Calculated properties

Ba3Si6N2O12 in P-3, -1% uniaxial strain along [1-100] by r²SCAN -> strain averaged over the two transverse directions 0.289 %
beta-silicon nitride, +2% biaxial strain parallel to (0001) by HSE06@PBE -> calculated Eg (direct) 5.878 eV [measured: unstrained Si3N4 (γ, spinel, Fd-3m): band gap 5.05 eV (direct)]
orthorhombic ordered WZr0.5Ti0.5N2 in Cmmm, No. 65, at 2 GPa by GGA-PBEsol -> calculated electronic band gap 0.00 eV
orthorhombic Mn1 O4 Ti1 in Pmn2_1, No. 31 by r²SCAN (remark: not the ground state; doubtful) -> hole effective mass (harmonic mean over directions) 4.546 m₀